Formula, Symmetry, Case, Functional, Calculated E_g [eV]
Ga4AlN4As, I-4m2, P = 20 GPa, HSE12, 0.0
PbZn3Se2STe, Cm, -, PBEsol+D3, 1.0
NbNiGa, F-43m, -, DFT (r2SCAN), 0.3
Mn2Fe2HfZrSi4, C222, +3.6% shear deformation between [010] and [001], hybrid DFT (HSE06), 0.0